Computed values

1. N on O's site in amorphous Ga2O3, mean over sites: HSE06 (relaxed in HSE06) (remark: a learned potential made the glass; not checked against measurements, and a related check on crystals missed) V_O filling energy per ½N2 (charge 0 vacant, -1 occupied, ε_F at the CBM, negative if energy is released) -0.80 eV, V_O filling energy per ½N2 (charge +2 vacant, -1 occupied, ε_F at the CBM, negative if energy is released) -2.48 eV
2. gaseous CCl2Br2, name: dibromodichloromethane: B2GP-PLYP-D3(BJ)//ωB97X-D3(BJ) (remark: not checked against measurements; the ion is at best metastable) IE_ad (rearranged cation structure) 10.12 eV
3. Pt substituting for one Cu atom at a depth of 1.2 Å in Cu(110): rev-vdW-DF2 vertical offset of Pt above the highest atoms of the clean substrate -1.08 Å, off-centre displacement of the platinum atom 0.08 Å, distance from the platinum atom to its nearest copper neighbor 2.55 Å, Bader net atomic charge Q(Pt) -0.62 e, maximum host-atom displacement 0.10 Å
4. aqueous cleavage of the Sn-O bond of Sn(OH)3-OSn(OH)2CH3 (a cluster model of a tin-oxo resist) by acid hydrolysis with H3O⁺, explicit solvation by 3 extra waters, 1 molar etchant, hydrolytic mechanism: ωB97M-V/C-PCM//B3LYP-D4 (remark: this method missed its lab check; the change with temperature is unreliable; the metal has fewer neighbors than in many solids, so may react far more easily than its film; the metal may hold too few waters; ωB97M-V's barriers on metals are below measured ones; forms with a further bridge, which can be much lower, were left out) base-10 logarithm of the per-bond Eyring rate in s⁻¹ at 80 °C and an etchant concentration of 1 mol L⁻¹ 3.9, base-10 logarithm of the per-bond Eyring rate in s⁻¹ at 160 °C and an etchant concentration of 1 mol L⁻¹ 5.5
5. clean TiN(100), reaction [C5H7O2]* + Ru(chd)(CO)3 → [C5H7O2]Ru(chd)(CO)2* + CO (Ru(chd)(CO)3 = tricarbonyl(1,3-cyclohexadiene)ruthenium) at a full inhibitor layer of acetylacetone (enol) (bound by Hacac → C5H7O2* + ½ H2; 3.4 per nm²), less one molecule per cell,, supercell area 1.78 nm², p_gas = 10 Pa: transition-state theory on r2SCAN+rVV10 (remark: not checked against measurements; from a constrained structure, not a true saddle; its electronic state is in doubt; with estimated vibrations) log10 of the frequency factor for reaction of the adsorbed molecule in s⁻¹ at 250 °C 12.3, log10 of the rate constant from the adsorbed state in s⁻¹ at 250 °C -10.0
6. wurtzite-type AlN containing Hf at 18.8% of cation sites and charge-balancing cation vacancies at 6.25% of cation sites, fully relaxed, single Al36Hf9N48 SQS, single domain: DFT (r2SCAN) (remark: the same calculation in r2SCAN+rVV10 missed its lab check) piezoelectric coefficient d33 17.9 pm/V, piezoelectric coefficient d31 -5.3 pm/V, piezoelectric coefficient d15 -3.0 pm/V, effective d33,f of a film clamped by its substrate, along c 12.88 pm/V
7. indium gallium oxide (amorphous, 1 In per 1 Ga), Ga atom (bonded to 5 O at 1.85 to 2.34 Å), quenched structure 2, no defects: LAK on r2SCAN geometries (remark: such values missed their lab check; a learned potential made the glass) gallium-71 quadrupolar coupling C_Q 13.7 MHz
8. interstitial N2 in an amorphous In–Ga–Zn oxide with atomic ratio In:Ga:Zn = 2:1:1, at the edge of a void, where it stays intact as N2 at net charge 0, neither N attached to a metal, electron chemical potential at the CBM, N2 gas reservoir: DFT (r2SCAN) (remark: a learned potential made the glass; not checked against measurements; without dispersion; one site in one model) E_form, charge state 0 -0.10 eV
9. amorphous SiO2 with a methylated surface, used as a model of SiOCH, having 2.8 Si-CH3 and 1.4 OH per square nanometer, full inhibitor layer of aniline (bound by aniline → C6H6N* + H*, opening a bond of the surface), supercell area 1.45 nm², surface density 4.1 molecules per nm²: ωB97M-V//r2SCAN+rVV10 (remark: r2SCAN+rVV10 missed its lab check on layers' densities and losses; one patch of a glass that a learned potential made; sensitive to the site; the slab may have a lower form; this layer may not form) layer-averaged reaction energy per molecule -0.52 eV
10. gaseous SnH2Cl2, name: dichlorodihydridotin: ωB97M-V without VV10//ωB97X-D3(BJ) (remark: not checked against measurements) rotationally averaged electronic polarisability in the static limit 9.98 Å3
11. amorphous InGaZnO4, O vacancy (charge +1; the missing O was bonded to 1 In, 1 Ga and 2 Zn; nearest metals Ga at 1.9 Å, Zn at 2.0 Å, In at 2.5 Å, Zn at 2.6 Å and Zn at 3.3 Å): HSE06 on r2SCAN geometries (remark: not checked against measurements; a learned potential made the glass; it may ionize in a larger cell; this form is never the stable one in HSE06) rms EPR linewidth ΔB_rms (whole pattern, In, Ga and H hyperfine structure) 57.4 mT, root-mean-square width of the entire electron spin resonance spectrum arising from indium, gallium and hydrogen hyperfine interactions (neglecting the nucleus that broadens it most) 33.6 mT, spin PR (fraction of the ~170-atom supercell) 0.056
12. Zr(NMe2)4 adsorbed on fluorinated monoclinic HfO2(001), with 7.6 bridging F per nm², 0.95 intact molecules per nm²: rev-vdW-DF2//r2SCAN+rVV10 (remark: not checked against measurements; one of several forms of this termination; the surface is metastable, as it has a lower form) adsorbate binding energy E_b (more negative = stronger binding) -2.88 eV
13. interstitial O in amorphous In-Ga oxide (In:Ga = 3:1), at a site where it rests at charge 0 as a peroxide ion, with O bonded to In at 2.23 Å, In at 2.24 Å, and O bonded to In at 2.07 Å, In at 2.17 Å: DD-PBE0 (remark: a learned potential made the glass; not checked against measurements, and a related check on crystals missed; one site in one model) (0/2−) CTL below the CBM 1.00 eV, (0/2−) CTL above the VBM 2.02 eV
14. bcc W(100) surface with one Ru adatom per surface cell, surface area per cell: 161 Å²: PBEsol + Boltzmann transport (remark: the same calculation in r2SCAN missed its lab check; the bare face reconstructs in this cell) 1 - p (0 for a specular surface) 0.674, surface-scattering contribution to the resistivity–thickness product per surface, thick-film limit 11.66 μΩ cm nm, σ_diff per defect 31.4 Å², Δ(ρd) at 1 defect/nm², relative to the clean surface 5.43 μΩ cm nm
15. bare AlN(10-10), band of the antisymmetric C-H stretch of CH3 bonded to Si (the lower in wavenumber of 2 such; 2 modes per cell) at the reacting site after the step SiMe3(NMe2) → SiMe3* + NMe2*, cell covering 0.9 square nanometres: r2SCAN+rVV10 (remark: not checked against measurements; the product may have lower forms) I_IR per cell (E ⊥ surface) 2.6 km/mol
16. third intermediate in the aqueous cleavage of the Si-C bond of Si(OH)F2-CH3 (a cluster model of a low-k organosilicate) by HF2⁻, 3 further explicit waters, etchant at 1 mol/L, associative path; at this point: adduct: B3LYP-D4/C-PCM Si(central)–C(leaving) bond length 1.892 Å
17. the transition state of the gas-phase oxidative addition Rh(Me-amd)(CO)2 + H2 → RhH2(Me-amd)(CO)2, singlet path; Me-amd: N,N'-dimethylacetamidinate: ωB97X-D3(BJ) H···H distance (breaking bond) 1.00 Å, Mayer bond order of the scissile H–H bond 0.47, Rh-H distance (shorter forming bond) 1.64 Å, Rh-H Mayer bond order (shorter forming bond) 0.53, Rh-H distance (longer forming bond) 1.67 Å, Rh-H Mayer bond order (longer forming bond) 0.51
18. β-Si3N4(0001) surface bearing 6.0 NH2 and 6.0 NH per nm², with adsorbed CH2, coverage 0.67 per nm², reacted: CH3 (with H from the surface, on N): ωB97M-V//r2SCAN+rVV10 (remark: not checked against measurements; other products may be lower) energy change on reactive adsorption of the gas-phase molecule (negative if exothermic) -4.18 eV
19. O-precovered Ru(0001) (0.25 ML, hcp sites, 2×2), C atom (in C3H9Si; bonded to 3 H and Si; one of 3 alike) of the adsorbed product of the step SiMe3(NMe2) → SiMe3* + NMe2*, surface concentration Γ = 0.99 nm⁻²: PBEsol ΔSCF on r2SCAN+rVV10 geometries (remark: not checked against measurements; the product may have lower forms; the hole is probably overscreened in this small cell) C 1s BE shift from C attached to 3 H and one Si in TMSDMA vapor, after addition of the adsorbate-free substrate's work function -0.33 eV
20. sapphire (Al2O3), zinc-on-aluminum substitution (Zn_Al), q = +1, S = 1, approximate C3 symmetry: DD-PBE0 on HSE06 geometries (remark: such values missed their lab check; not corrected for spin contamination) electron spin dipole-dipole part of the fine-structure parameter D -300 MHz, spin-spin ZFS parameter abs(E_SS) 0.00 MHz
21. Mo at the Σ11 (113)[1-10] symmetric tilt grain boundary of fcc Rh, Rh substitutional site, 1.3 Å off the boundary plane, 1 solute/0.84 nm²: DFT (r2SCAN) (remark: this method missed its lab check) energy change on moving the solute from a substitutional site in bulk Rh to the segregation site -0.01 eV
22. aqueous cleavage of the Hf-O bond of Hf(OH)3-OSi(OH)3 (a cluster model of a silicate of Hf) by water, hydrolytic cleavage in neat water with 3 additional explicit waters: r2SCAN-D4/SMD//B3LYP-D4 (remark: this method missed its lab check; includes the metal's uptake of water; the metal may hold too few waters; forms with a further bridge, which can be much lower, were left out) ΔG_RC relative to isolated reactants (T = 25 °C) -45.5 kJ/mol, ΔG‡ (Hf–O cleavage, 25 °C, vs. separated reactants) -1.0 kJ/mol, free energy of the product complex with respect to the isolated reactants at 25 °C -30.8 kJ/mol
23. F_O in amorphous In-Ga-Zn-O (In:Ga:Zn = 2:1:2), parent site O, CN = 4: Zn 2.01 Å, In 2.08 Å, In 2.19 Å, In 2.24 Å, Fermi level: CBM, references: ½F2, ½O2: HSE06 (relaxed in HSE06) (remark: a learned potential made the glass; not checked against measurements; one site in one model; the ion has left its site, so it's more like an interstitial near a neutral vacancy) E_form, charge state -1 0.48 eV
24. single Zn atom on freestanding 1T-ZrS2 monolayer with one S vacancy in the top S layer: HSE06+rVV10 on r2SCAN+rVV10 geometries (remark: the same calculation in r2SCAN+rVV10 missed its lab check) maximum binding energy over all sites, relative to the free atom (positive = bound) 1.08 eV, energy of the transition state for crossing the sheet, with the free atom as zero 0.78 eV, energy at the global minimum site vs. adatom on the pristine sheet -1.01 eV, saddle-point energy for permeation through the sheet, relative to an adatom on the pristine sheet 0.86 eV
25. [Hf(OH)6]²⁻ + C2H4O2 ⇌ [Hf(C2H3O2)(OH)5]²⁻ + H2O in water, ligand, in any protonation state: acetate: ωB97M-V/SMD//B3LYP-D4 with 12 explicit outer waters plus a DLPNO-CCSD(T) correction found without them (remark: not checked against measurements, and ωB97M-V/SMD's mean absolute error on binding constants is 1.8 log units; a structure keeps a stray imaginary mode) log_10 K (25 °C) 6.9
26. aqueous equilibrium [Au(H2O)2]⁺ + S2O3²⁻ ⇌ [Au(S2O3)(H2O)]⁻ + H2O, ligand, in any protonation state: thiosulfate: LC-ωPBE-D3(BJ)/SMD//B3LYP-D4 with no outer waters (remark: the same calculation in ωB97M-V/SMD missed its lab check; the method's mean absolute error on like measurements is 8.8 log units) log10 K_assoc at T = 25 °C 26.1
27. aqueous half-reaction [Cu(H2NSO3)(H2O)5]⁺ + e⁻ ⇌ [Cu(H2NSO3)(H2O)3] + 2 H2O, ligand, in any protonation state: sulfamate: LC-ωPBE-D3(BJ)/SMD//B3LYP-D4 with no outer waters and a literature proton hydration energy (remark: the same calculation in ωB97M-V/SMD missed its lab check; the method's mean absolute error on like measurements is 0.44 V) E°_red (vs. SHE) 0.76 V
28. In-doped wurtzite AlN with In on 33.3% of cation sites, (0001) epitaxial film, -2% biaxial strain, alloy modeled by one Al32In16N48 SQS: DFT (r2SCAN) (remark: not checked against measurements) longitudinal acoustic velocity along c (open circuit) 8.77 km/s
29. glassy AlOF, reaction Al* + 3 F* + 2 SiBr4(g) → Al vacancy + AlFBr2(g) + 2 SiFBr3(g) at a top Al atom (originally bonded to 4 F and 2 O), rebuilt surface structure, A_cell = 1.39 nm²: rev-vdW-DF2//r2SCAN+rVV10 (remark: r2SCAN+rVV10 missed its lab check on which materials etch; one site of one small amorphous model) overall reaction energy per removed atom 4.20 eV
30. AuCu3-type YPt3: DFT-PBEsol cell length a 4.063 Å [measured: a = 4.075 Å (ordered Cu3Au type)]
31. L12 Al3Sc, monocrystalline with (001) top facet, current flow along [100], zero surface specularity: r2SCAN + a Boltzmann size-effect model (remark: not checked against measurements; its bulk resistivity comes from a calculation that missed its lab check) resistivity at 295 K for a film thickness of 5 nm 18.4 micro-ohm cm, resistivity at 295 K for a film thickness of 10 nm 12.9 micro-ohm cm, resistivity at 295 K for a film thickness of 20 nm 9.65 micro-ohm cm
32. wurtzite-type Zn0.67Mg0.33O containing Y at 12.5% of cation sites and charge-balancing cation vacancies at 6.25% of cation sites, fully relaxed, single Zn23Mg16Y6O48 SQS, single domain: DFT (r2SCAN) (remark: not checked against measurements) C11 151 GPa, C12 94 GPa, C13 81 GPa, C33 143 GPa, C44 39 GPa